First-principles data

With HSE, we obtain for vanadium (V, which isn't a vacancy) on Si's site in 3C-SiC [F-43m] (net spin 0 μB at charge +1 and 1 μB at charge 0) (remark: such values missed their lab check) a relaxation energy (charge +1, from the geometry of charge 0) of 0.35 eV, a Huang Rhys factor (charge +1, from the geometry of charge 0) of 4.0, an effective phonon energy (charge +1, along the +1/0 configuration coordinate) of 82 meV, a relaxation energy (charge 0, from the geometry of charge +1) of 0.36 eV, a Huang Rhys factor (charge 0, from the geometry of charge +1) of 4.1 and an effective phonon energy (charge 0, along the +1/0 configuration coordinate) of 81 meV.